Task: estimate the r²SCAN result for a hydrogen interstitial (H_{i}) in La2Pd8B (space group Amm2).
Answer: H–host binding energy for a single guest atom 0.07 eV, V(host + one H atom) − V(host) 3.4 Å³ and net cell magnetic moment change ΔM for one added H atom 0.00 μB

Task: estimate the r²SCAN result for a hydrogen interstitial (H_{i}) in rhombohedral LAO (space group R-3c).
Answer: H–host binding energy for a single guest atom -3.60 eV, V(host + one H atom) − V(host) 4.6 Å³ and net cell magnetic moment change ΔM for one added H atom 0.86 μB

Task: estimate the r²SCAN result for a hydrogen interstitial (H_{i}) in LaThNi4 (space group Cmmm).
Answer: H–host binding energy for a single guest atom 0.73 eV, V(host + one H atom) − V(host) 6.6 Å³ and net cell magnetic moment change ΔM for one added H atom 0.00 μB

Q: What does r²SCAN give for interstitial H in ZrV2Ga4 (space group I4/mmm)?
A: The H–host binding energy for a single guest atom is -0.45 eV, the V(host + one H atom) − V(host) is 2.6 Å³ and the net cell magnetic moment change ΔM for one added H atom is 0.00 μB.

Q: What does BEEF-vdW give for a hydrogen interstitial (H_{i}) in Y2ScNi2 (space group R-3)?
A: The H–host binding energy for a single guest atom is 0.75 eV, the V(host + one H atom) − V(host) is -2.2 Å³ and the net cell magnetic moment change ΔM for one added H atom is 0.00 μB.

Task: estimate the r²SCAN result for interstitial H in LuAlO3 (space group Pnma).
Answer: H–host binding energy for a single guest atom -3.56 eV, V(host + one H atom) − V(host) 3.2 Å³ and net cell magnetic moment change ΔM for one added H atom 1 μB

Q: What does r²SCAN give for interstitial H in ScNi3 (space group Pm-3m)?
A: The H–host binding energy for a single guest atom is 0.37 eV, the V(host + one H atom) − V(host) is 1.4 Å³ and the net cell magnetic moment change ΔM for one added H atom is -0.80 μB.

Q: What does r²SCAN give for interstitial H in DyAl2Si2 (space group P-3m1) (remark: 4f moments left out)?
A: The H–host binding energy for a single guest atom is -0.43 eV, the V(host + one H atom) − V(host) is 2.6 Å³ and the net cell magnetic moment change ΔM for one added H atom is 0.00 μB.

Q: What does r²SCAN give for a hydrogen interstitial (H_{i}) in Sr3Y2Pd5 (space group P4/mmm)?
A: The H–host binding energy for a single guest atom is 0.59 eV, the V(host + one H atom) − V(host) is 1.4 Å³ and the net cell magnetic moment change ΔM for one added H atom is 0.00 μB.

Q: What does r²SCAN give for interstitial H in Gd3Lu2Pt2Pb (space group I-42m)?
A: The H–host binding energy for a single guest atom is 1.15 eV, the V(host + one H atom) − V(host) is -0.4 Å³ and the net cell magnetic moment change ΔM for one added H atom is 0.18 μB.

Q: What does r²SCAN give for a hydrogen interstitial (H_{i}) in YScNi (space group Pnma)?
A: The H–host binding energy for a single guest atom is 0.90 eV, the V(host + one H atom) − V(host) is 2.0 Å³ and the net cell magnetic moment change ΔM for one added H atom is 0.00 μB.

Task: estimate the r²SCAN result for a hydrogen interstitial (H_{i}) in AlB2-type zirconium diboride (space group P6/mmm).
Answer: H–host binding energy for a single guest atom -1.55 eV, V(host + one H atom) − V(host) 2.2 Å³ and net cell magnetic moment change ΔM for one added H atom 0.00 μB

Task: estimate the r²SCAN result for a hydrogen interstitial (H_{i}) in DyCoGa5 (space group P4/mmm) (remark: 4f moments left out).
Answer: H–host binding energy for a single guest atom -0.63 eV, V(host + one H atom) − V(host) 4.6 Å³ and net cell magnetic moment change ΔM for one added H atom 0.00 μB

Q: What does r²SCAN give for a hydrogen interstitial (H_{i}) in Pd9Tl2Pb (space group P4/mmm)?
A: The H–host binding energy for a single guest atom is 0.53 eV, the V(host + one H atom) − V(host) is 2.1 Å³ and the net cell magnetic moment change ΔM for one added H atom is 0.00 μB.

Q: What does r²SCAN give for interstitial H in TiMo2B4 (space group Immm)?
A: The H–host binding energy for a single guest atom is -1.34 eV, the V(host + one H atom) − V(host) is 2.7 Å³ and the net cell magnetic moment change ΔM for one added H atom is 0.00 μB.

Q: What does r²SCAN give for a hydrogen interstitial (H_{i}) in TaRhGe (space group Pnma)?
A: The H–host binding energy for a single guest atom is -0.49 eV, the V(host + one H atom) − V(host) is 2.1 Å³ and the net cell magnetic moment change ΔM for one added H atom is 0.00 μB.